Computed values

gas-phase protolysis Ni(CH2CHCH2)Cp + (CH3)2NNH2 → Ni(CH3N(CH3)NH)Cp + CH3CHCH2
functional: ωB97M-V//ωB97X-D3(BJ)
transmission coefficient κ (Eckart tunneling, highest TS, 100 °C): 5.5
transmission coefficient κ (Eckart tunneling, highest TS, 200 °C): 2.6
transmission coefficient κ (Eckart tunneling, highest TS, 300 °C): 1.9
transmission coefficient κ (Eckart tunneling, highest TS, 400 °C): 1.6

gas-phase protolytic ligand exchange between WBr5 and (CH3)2NNH2 forming W(CH3N(CH3)NH)Br4 and HBr
functional: ωB97M-V//ωB97X-D3(BJ)
transmission coefficient κ (Eckart tunneling, highest TS, 100 °C): 1
transmission coefficient κ (Eckart tunneling, highest TS, 200 °C): 1
transmission coefficient κ (Eckart tunneling, highest TS, 300 °C): 1
transmission coefficient κ (Eckart tunneling, highest TS, 400 °C): 1

gas-phase formation of SiCl3OCH2CH3 and HCl from SiCl4 and CH3CH2OH by protonolysis
functional: ωB97M-V//ωB97X-D3(BJ)
transmission coefficient κ (Eckart tunneling, highest TS, 100 °C): 1.1
transmission coefficient κ (Eckart tunneling, highest TS, 200 °C): 1
transmission coefficient κ (Eckart tunneling, highest TS, 300 °C): 1
transmission coefficient κ (Eckart tunneling, highest TS, 400 °C): 1

homogeneous gas reaction RuO4 + GeH4 → RuO2(GeH3O)(OH) (addition route)
functional: ωB97M-V//ωB97X-D3(BJ)
transmission coefficient κ (Eckart tunneling, highest TS, 100 °C): 1.3
transmission coefficient κ (Eckart tunneling, highest TS, 200 °C): 1.2
transmission coefficient κ (Eckart tunneling, highest TS, 300 °C): 1.1
transmission coefficient κ (Eckart tunneling, highest TS, 400 °C): 1.1

the gas-phase protolysis WCl4I + HI → WCl3I2 + HCl
functional: ωB97M-V//ωB97X-D3(BJ)
transmission coefficient κ (Eckart tunneling, highest TS, 100 °C): 1.3
transmission coefficient κ (Eckart tunneling, highest TS, 200 °C): 1.2
transmission coefficient κ (Eckart tunneling, highest TS, 300 °C): 1.1
transmission coefficient κ (Eckart tunneling, highest TS, 400 °C): 1.1

gas-phase addition MoO2Cl2 + SiCl(CH3)3 → MoO(Si(CH3)3(O))Cl3
functional: ωB97M-V//ωB97X-D3(BJ)
transmission coefficient κ (Eckart tunneling, highest TS, 100 °C): 1
transmission coefficient κ (Eckart tunneling, highest TS, 200 °C): 1
transmission coefficient κ (Eckart tunneling, highest TS, 300 °C): 1
transmission coefficient κ (Eckart tunneling, highest TS, 400 °C): 1

gas-phase oxidative addition Ir(Me-amd)(CO) + H2 → IrH2(Me-amd)(CO), Me-amd: N,N'-dimethylacetamidinate
functional: ωB97M-V//ωB97X-D3(BJ)
transmission coefficient κ (Eckart tunneling, highest TS, 100 °C): 1
transmission coefficient κ (Eckart tunneling, highest TS, 200 °C): 1
transmission coefficient κ (Eckart tunneling, highest TS, 300 °C): 1
transmission coefficient κ (Eckart tunneling, highest TS, 400 °C): 1

metathesis reaction W(CH3)6 + GeH4 → WH(CH3)5 + GeH3CH3 in the gas phase
functional: ωB97M-V//ωB97X-D3(BJ)
transmission coefficient κ (Eckart tunneling, highest TS, 100 °C): 1
transmission coefficient κ (Eckart tunneling, highest TS, 200 °C): 1
transmission coefficient κ (Eckart tunneling, highest TS, 300 °C): 1
transmission coefficient κ (Eckart tunneling, highest TS, 400 °C): 1

the gas-phase protolysis Pt(CH3)2(CO)2 + HI → Pt(CH3)I(CO)2 + CH4
functional: ωB97M-V//ωB97X-D3(BJ)
transmission coefficient κ (Eckart tunneling, highest TS, 100 °C): 2.5
transmission coefficient κ (Eckart tunneling, highest TS, 200 °C): 1.7
transmission coefficient κ (Eckart tunneling, highest TS, 300 °C): 1.4
transmission coefficient κ (Eckart tunneling, highest TS, 400 °C): 1.3

metathesis reaction PtCl2(CO)2 + Al(C2H5)3 → Pt(C2H5)Cl(CO)2 + Al(C2H5)2Cl in the gas phase
functional: ωB97M-V//ωB97X-D3(BJ)
transmission coefficient κ (Eckart tunneling, highest TS, 100 °C): 1
transmission coefficient κ (Eckart tunneling, highest TS, 200 °C): 1
transmission coefficient κ (Eckart tunneling, highest TS, 300 °C): 1
transmission coefficient κ (Eckart tunneling, highest TS, 400 °C): 1

metathesis reaction NbH3F2 + SiH4 → NbH4F + SiH3F in the gas phase
functional: ωB97M-V//ωB97X-D3(BJ)
transmission coefficient κ (Eckart tunneling, highest TS, 100 °C): 1
transmission coefficient κ (Eckart tunneling, highest TS, 200 °C): 1
transmission coefficient κ (Eckart tunneling, highest TS, 300 °C): 1
transmission coefficient κ (Eckart tunneling, highest TS, 400 °C): 1

the gas-phase protolysis Rh(EtCp)(chd) + HCOOH → Rh(HCOO)(chd) + EtCpH, EtCpH: 1-ethylcyclopentadiene, chd: 1,3-cyclohexadiene
functional: ωB97M-V//ωB97X-D3(BJ)
transmission coefficient κ (Eckart tunneling, highest TS, 100 °C): 3.7
transmission coefficient κ (Eckart tunneling, highest TS, 200 °C): 2.3
transmission coefficient κ (Eckart tunneling, highest TS, 300 °C): 1.7
transmission coefficient κ (Eckart tunneling, highest TS, 400 °C): 1.5